{"formula": "Ta3Hf4ZrSi8", "sg": "Pmm2", "xc": "r²SCAN+D3(BJ)", "volume per atom [Å³ per atom]": 16.8}
{"formula": "beta-quartz germanium oxide", "xc": "HSE06", "theoretical smallest direct gap [eV]": 5.225, "experimental value": "GeO2 (rutile, P42/mnm): band gap = 4.68 eV"}
{"formula": "tetragonal SnSi₂", "sg": "I4̄m2", "case": "under biaxial strain of -0.75% in the (001) plane", "xc": "PBEsol", "strain along the (001) plane normal [%]": 0.656}
{"formula": "tetragonal BiNb₂TaO₁₀", "sg": "P4̄", "xc": "PET-OMat-S+D3(BJ) (machine-learned potential)", "lowest Γ-point phonon frequency excluding acoustic modes (imaginary reported as negative) [cm⁻¹]": 47.96}
{"formula": "trigonal Ge₂Sc₂S₅", "sg": "P3̄m1", "xc": "rev-vdW-DF2", "m_e* [m_e]": 0.38}
{"formula": "tetragonal Cu₃AsSe₄", "sg": "I4̄2m", "xc": "r2SCAN", "cell parameter a [Å]": 5.566, "lattice parameter c [Å]": 11.06, "calculated density [g/cc]": 5.636, "mean nearest-neighbor separation [Å]": 2.393, "smallest first-neighbour distance of arsenic [Å]": 2.454, "distance from As to its farthest first-shell neighbor [Å]": 2.454, "experimental value": "a = 5.57, c = 10.957 Å (298 K), density = 5.61 g/cm³"}
{"formula": "GaNbC2", "sg": "P63mc", "xc": "LAK", "m_e* [m_e]": 0.32}
{"formula": "hexagonal AlZr₄N₃", "sg": "P6₃/mmc", "case": "at p = 2.5 GPa", "xc": "LDA", "volume per atom [Å³ per atom]": 13.6}
{"formula": "tetragonal SnZrPb₂O₆", "sg": "P4mm", "case": "under biaxial strain of -1.5% in the (100) plane", "xc": "PET-OMat-S (machine-learned potential)", "volume per atom [Å³ per atom]": 14.3}
{"formula": "trigonal Sn₅Ge₁₁", "sg": "P3m1", "case": "at p = 1 GPa", "xc": "r2SCAN", "dilatation ΔV/V [%]": -1.631}
{"formula": "orthorhombic NaPF₄", "sg": "Cmcm", "case": "using the NaBF₄ cell parameters", "xc": "PBE+D3(BJ)", "theoretical smallest direct gap [eV]": 2.988}
{"formula": "trigonal AlNbN₂", "sg": "P3̄m1", "xc": "PBEsol", "remark": "doubtful", "average Fermi velocity [10⁵ m/s]": 4.419}